First-principles data

Within GGA-PBEsol, the band of the Si-N stretch of NH2 bonded to Si (mixed with the motion of the slab's own bonds; one mode per cell) at the reacting site after the step N-H* + Hf(NEtMe)4 → N-Hf(NEtMe)3* + HNEtMe on alpha-cristobalite SiO2 (101) surface carrying 4.9 × 10¹⁴ NH2/cm² (in-plane cell area of 1.6 nm²) (remark: one of several forms of this termination; the product may have lower forms) is found to have an average length of the stretching bonds of 1.696 Å.
The band of the Si-H stretch of SiH bonded to three Si (2 modes per cell) at the reacting site before the step Si-H* + HfBr4 → Si-HfBr3* + HBr on Si(100)-(2×1), with one H on each dimer atom (1.2 nm² cell) was studied in rev-vdW-DF2, where its average length of the stretching bonds equals 1.505 Å.